Compound  Symmetry  System  Method  Remark  Result
bare monoclinic HfO2(001)  -  surface O atom (bonded to Hf, and to C of the adsorbate; 0.4 Å above the adsorbate-free surface's top heavy atom) beside reacted acetic acid (split into C2H3O (on Hf and O) and OH (on Hf)), coverage 0.95 per nm²  r2SCAN on r2SCAN+rVV10 geometries  the surface is metastable, as it has a lower form; other products may be lower  ground-state q_Bader(O) -1.29 e; Bader charge on core-ionised O, counting the hole's positive charge -0.75 e
orthorhombic (Pca2_1) Hf0.5Zr0.5O2(001) ferroelectric capacitor with Mo(110) electrodes at zero bias  -  8 cation planes thick, ordered alloy, bcc Mo strained to fit the film, abrupt single-domain model, polarization counted from cubic fluorite, with Ta in place of all the outermost cations and 1/2 O added for each outermost cation at its top interface, polarized away from the top interface, planes counted from the interface that the polarization points away from  r2SCAN+rVV10  not checked against measurements  avg. cation Bader charge, cation plane no. 7 2.66 e; avg. cation Bader charge, cation plane no. 8 2.27 e
SiMe4 adsorbed on hydroxylated hexagonal La2O3(0001), with 10.0 OH per nm²  -  coverage 0.83 per nm², intact  RPBE-D3//r2SCAN+rVV10  not checked against measurements; one of several forms of this termination; the surface is metastable, as it has a lower form  energy of adsorption, negative when adsorption is favorable -0.58 eV
t-PbTiO3(001) (space group P4mm) between TiN(001) electrodes in short circuit  -  17 cation planes thick, ending in PbO, rock-salt TiN strained to fit the film, abrupt single-domain model  TASK on r2SCAN+rVV10 geometries  the same calculation in HSE06 missed its lab check; the electrode is strained by up to 8.1%; carriers spilled into the film in r2SCAN+rVV10, so barriers and fields reflect a pinned band edge, not the interface  n-type Schottky barrier with polarisation pointing away from the interface -0.11 eV; electron barrier height for polarization directed toward the interface -0.03 eV; hole barrier height for polarization directed away from the interface 2.65 eV; hole SBH at the interface on the head side of the polarization vector 2.58 eV
clean platinum (111) surface  -  reaction MoO2Br2 → MoO2Br* + Br*, 1.07 nm² cell, gas at 10 Pa  transition-state theory on r2SCAN+rVV10  this method missed its lab check on sticking probabilities; its electronic state is in doubt  log10 kr (reverse reaction, kr in s⁻¹) at 250 °C 0.2
SiH2I2(ads) on clean Cu(111)  -  coverage 1.14 per nm², intact  rev-vdW-DF2  the same calculation in r2SCAN+rVV10 missed its lab check; partly dissociated, with a bond stretched by over 18%; at best metastable, as a reacted form is lower in r2SCAN+rVV10  energy of adsorption, negative when adsorption is favorable -2.11 eV
Sc-Ta co-doped m-Hf0.5Zr0.5O2 (P21/c), 3.12 cat% Sc and 3.12 cat% Ta  -  stress-free, one quasi-random Hf15Zr15ScTaO64 cell  hybrid DFT (HSE06)  not checked against measurements  calculated E_gap (counting any defect levels) 5.22 eV
gaseous C6H4F (SMILES Fc1[c]cccc1)  -  -  ωB97M-V//ωB97X-D3(BJ)  not checked against measurements  AIE 8.86 eV
ionization equilibrium [Pd(NO3)(H2O)3]⁺ ⇌ H⁺ + [Pd(NO3)(OH)(H2O)2] in aqueous media  -  ligand, in any protonation state: nitrate  DLPNO-CCSD(T)/CBS//B3LYP-D4 plus ωB97M-V/SMD solvation with no outer waters and a literature proton hydration energy  the same calculation in ωB97M-V/SMD missed its lab check; the method's mean absolute error on like measurements is 4.4 log units  acid ionization constant (pK_a) at 25 °C 1.2
a-InGaZnO (In:Ga:Zn = 2:3:1)  -  O atom (bonded to 3 Ga; 3.59 Å from the defect) at an O vacancy (charge 0; the missing O was bonded to 2 In and 1 Ga; nearest metals In at 2.2 Å, In at 2.3 Å, Ga at 2.9 Å, In at 3.0 Å and Zn at 3.4 Å)  DFT (r2SCAN)  not checked against measurements; a learned potential made the glass; it may ionize in a larger cell; with the core hole its sign may differ  O 1s XPS binding energy shift (initial-state approximation) referenced to the mean of all O sites in the defect-free film -0.16 eV; O 1s binding energy shift in the initial-state approximation, relative to the same atom without the defect -0.01 eV
β-Si3N4  P63/m  C on Si's site, in its lowest form at each charge  hybrid DFT (HSE06)  the supercell may bias an open shell's anisotropy; not checked against measurements  change in defect formation energy at -1.5% volumetric strain under hydrostatic deformation, charge state +1, Fermi level at the VBM -121 meV; change in defect formation energy at +1.5% volumetric strain under hydrostatic deformation, charge state +1, Fermi level at the VBM 108 meV; E_form(ε_biax = +2%) − E_form(ε_biax = 0), (001) plane, q = +1, EF = EV -190 meV; change in defect formation energy at -1% strain under uniaxial stress along [100] for charge state +1, most favorable orientation, Fermi level at the VBM -70 meV; change in defect formation energy at +1% strain under uniaxial stress along [100] for charge state +1, most favorable orientation, Fermi level at the VBM -77 meV
α-cristobalite SiO2(101) slab bearing 4.9 single silanols (≡Si-OH) per square nanometer of surface  -  band of the O-H stretch of hydrogen-bonded OH bonded to Si (the higher in wavenumber of 2 such; one mode per cell) at the reacting site after the step O-H* + Mo(NtBu)2(NMe2)2 → O-Mo(NtBu)2(NMe2)* + HNMe2, 1.6 nm² cell  r2SCAN+rVV10  the product may have lower forms  mean bond distance of the stretching bonds 0.973 Å; longitudinal interatomic force constant (Cartesian IFC) of the bond 45.1 eV/Å²; hydrogen-bonding distance r(H···O) 2.15 Å